## elementary step WOCl₄* + SiH₃* → WOCl₃* + SiH₃Cl* on Si-terminated tetragonal WSi₂(112)
optB88-vdW//rev-vdW-DF2 results
remark: this method puts whole depositions too far uphill; the surface itself rearranges
ΔrE for separately adsorbed species: 0.17 eV

## amorphous SiO₂ with 4.1 OH/nm², inhibitor layer of 1,2-ethanedithiol (bound by ethanedithiol → C2H5S2* + H*, opening a bond of the surface), 1.45 nm² supercell
r2SCAN+rVV10 results
remark: this method missed its lab check on layers' densities and losses; one patch of a glass that a learned potential made; sensitive to the site; the slab has a lower form; this layer may not form
saturation uptake per unit area, until sites run out or further molecules gain over 1.3 eV less than the first: 3.4 molecules per nm²

## hydrogenated a-SiCN containing 39 atom % H (Si₃₆N₂₂C₂₈H₅₄ supercell), reaction Si-CH3 + HCl → Si-Cl + CH4 of one molecule with one Si-CH3 bond, for cleavage of one typical 1.87 Å bond between the attacked Si center with 1 H and 3 C ligands and a leaving C connected to 3 H and 1 Si at 105, 113 and 114 degrees to that bond
r2SCAN on r2SCAN+rVV10 geometries results
remark: the same calculation in r2SCAN+rVV10 missed its lab check on reaction energies; the glass is a bond-switching model
reaction energy (relative to the gas-phase molecule and pristine glass, by-product in the gas phase, negative if exothermic): -1.23 eV

## SiH3(NMe2) adsorbed on bare α-MoO3(010), coverage 0.77 per nm², reacted: its Si on 2 O, rearranged, and in the adsorbate 1 Si-H bond opened and 1 N-H bond formed
r2SCAN+rVV10 results
remark: not checked against measurements; electrons probably enter the slab's conduction band, so it's sensitive to the cell and method; other products may be lower
reactive chemisorption energy, gas-phase reference (negative = exothermic): -2.81 eV

## 4-atom manganese nucleus on the clean GaN(101̄0) surface, most favorable stacked or standing-up configuration
r2SCAN+rVV10 results
shortest Mn-Mn distance in the cluster: 2.54 Å
shortest interatomic distance to N in the surface: 1.93 Å
cluster charge by Bader (QTAIM) partitioning: 1.17 e
Hirshfeld net spin population N↑ − N↓ of the cluster: 8.1 μB
adhesion energy from a single-point free-cluster reference at the supported geometry (positive if bound): 5.85 eV

## sinoite (Si₂N₂O), Al at the Si position, charge 0, spin 1/2, about C1 symmetry, nucleus: Si with 1 O at 1.61 Å and 3 N at 1.71 to 1.76 Å, 1.76 Å from the atom with the most spin, mean of 2 alike
DD-PBE0 on HSE06 geometries results
remark: the isotropic part lacks core polarization
²⁹Si isotropic hyperfine coupling constant: 27.3 MHz
A_dip(²⁹Si) (A∥ = A_iso + 2A_dip): 0.22 MHz

## amorphous oxide with a metal composition of In:Ga:Zn = 1:1:4, O atom (bonded to 1 Ga and 3 Zn; 2.81 Å from the defect) at interstitial H (charge -1; as H on metal; nearest metals Ga at 1.5 Å, Ga at 2.3 Å, Zn at 2.5 Å, Zn at 3.0 Å and Ga at 3.1 Å)
DFT-r2SCAN results
remark: such values missed their lab check; a learned potential made the glass; usually not the lowest form at this charge
¹⁷O QCC (C_Q): -2.27 MHz
EFG asymmetry parameter η: 0.37

## exchange reaction BCl₃(g) + SiH₂Cl₂(g) → BHCl₂(g) + SiHCl₃(g)
ωB97X-D3(BJ) results
S(TS) − S(separated reactants) at 298 K and 1 bar on the singlet spin surface: -163.8 J/(mol K)
zero-point energy correction to the activation enthalpy from separated reactants (singlet pathway): 6.5 kJ mol⁻¹

## a-C:H (36 at.% H, C₉₆H₅₄), one N2 molecule, migration bottleneck of one amorphous cell, 17 C in the ring, nearest atom of the unperturbed glass 1.58 Å from the centre, shortest contact N···H = 2.01 Å, at the saddle point
r2SCAN+rVV10 results
remark: the glass is a bond-switching model; for the intact gas, which may also react with the glass
overall charge on the molecule by Bader partitioning: -0.10 e
internuclear distance of the molecule's bond: 1.115 Å
max. glass-atom displacement: 0.63 Å
energy cost of deforming the glass: 0.81 eV

## interstitially incorporated Ta in amorphous MoN, relaxed from the largest voids, site-averaged
PBEsol on r2SCAN geometries results
remark: not checked against measurements; a learned potential made the glass
formation energy in the Ta-rich limit (bulk Ta reference): -1.76 eV

## oxygen interstitial defect in a-In-Ga-O, In/Ga = 1/1, peroxide site, bond lengths at q = 0: O(1)–Ga 1.91 Å, O(1)–In 2.34 Å, O(2)–In 2.13 and 2.28 Å
DFT-HSE06 results
remark: a learned potential made the glass; not checked against measurements, and a related check on crystals missed; the RPA puts such levels lower in energy; one site in one model; includes a lasting rearrangement of the glass
(0/2−) transition level below the conduction band: 1.20 eV

## Cu (space group No. 225), substitutional Mo
optB86b-vdW on r2SCAN geometries results
remark: not checked against measurements
Mo defect formation energy (reference: elemental bulk Mo): 1.80 eV